DFT results

Compound & System & Functional & Remark & Kr kinetic energy after reflection [eV] & Retained energy fraction of reflected Kr [%] & Kinetic energy of the F ejected from the front [eV] & Exit angle of the F ejected from the front (from the normal) [degrees] & Angle of emergence of the backscattered Kr from the normal [°] & Change in flight direction of the Kr projectile on reflection [°] \\
\hline
fluorinated ($\bar{1}$11) surface of monoclinic HfO$_2$ with 18.3 fluorine atoms per square nanometer & one impact of a neutral 50 eV Kr atom, normal incidence, aim point 0.1 Å from the highest-lying Hf, line–atom distances 0.54 Å (F, 1.8 Å above top) and 0.10 Å (Hf, at top), 0 K slab & r2SCAN molecular dynamics & not checked against measurements; one trajectory, not a mean & 4.22 & 8.4 & 1.37 & 39 & 28 & 152 \\